First-principles data

WPt2Au [P4/mmm], 197Au Mössbauer spectrum
functional: r2SCAN meta-GGA
nuclear quadrupole splitting of Au: 1.20 mm/s
Vzz at the Au nucleus: 11.3 ×10²¹ V/m²
EFG asymmetry parameter η at the Au site: 0.00

antiperovskite SnSr3O, H_{i}
functional: HSE06 hybrid DFT
remark: further charges may be stable
(+1/-1) charge transition level above the VBM: 0.10 eV
(+1/-1) charge transition level below the CBM: 0.06 eV

Mn3Pd3Au2 [Cmmm]
functional: r2SCAN meta-GGA
Vzz at the Au nucleus: 12.2 ×10²¹ V/m²
EFG asymmetry parameter η at the Au site: 0.92
Au quadrupolar coupling constant CQ (absolute value): 161 MHz
highest ν_NQR(Au): 91.3 MHz

Al2Ir2CoCrV2 [P-4m2, No. 115]
functional: r2SCAN + spin-orbit coupling
V orbital moment for magnetization along the c axis: 0.004 Bohr magnetons
Cr orbital moment for magnetization along the c axis: 0.043 Bohr magnetons
Co orbital moment for magnetization along the c axis: 0.020 Bohr magnetons
mL(V) with spins along the a direction: 0.011 Bohr magnetons
mL(Co) with spins along the a direction: 0.021 Bohr magnetons